First-principles data

When a C vacancy near the interface of SiO2 on 4H-SiC(1-100) (5.6 Å into the 4H-SiC from interface 1, at a site bonded to 4 Si) is calculated with HSE06 (remark: one site in one model; not converged with the cell's size; an unsure charge correction; this method missed its lab check), the effective correlation energy U (charge -1) is -0.44 eV, the effective correlation energy U (charge -2) is 0.16 eV and the effective correlation energy U (charge -3) is 0.26 eV.
We ran DD-PBE0 on a hole-induced peroxide defect (self-trapped holes, net charge +2) in underdense amorphous InGaZnO4 (4.75 g/cm³) (on atoms within a few Å of an O site at the top of the valence band, originally bonded to Zn at 1.92 Å, Zn at 1.94 Å, In at 2.12 Å) (remark: a learned potential made the glass; not checked against measurements, and a related check on crystals missed; a single hole may be bound too weakly; one site in one model; includes a lasting rearrangement of the glass) and found that its effective correlation energy U is -0.62 eV.